Simulation summary

Within DFT (r2SCAN), an O atom (bonded to 1 In, 1 Ga and 1 Zn; 3.03 Å from the defect) at an O vacancy holding one H (charge -1; as H on metal; the missing O was bonded to 1 In, 1 Ga and 2 Zn; nearest metals Ga at 1.7 Å, Zn at 1.9 Å, In at 2.4 Å, Zn at 2.5 Å and Ga at 3.5 Å) in a-InGaZnO4 (cooling rate 3 K/ps) (remark: not checked against measurements; a learned potential made the glass; it may ionize in a larger cell; metals trap two of the electrons, and in HSE06 such forms are almost never as stable as charge +1; without the cell's charged background, about 0.2 eV higher per unit of positive charge; with the core hole its sign may differ) is found to have an initial-state O 1s binding energy relative to the average for oxygen in the defect-free film of -0.66 eV and an initial-state O 1s core-level binding energy shift relative to the same atom in the defect-free structure of -0.37 eV.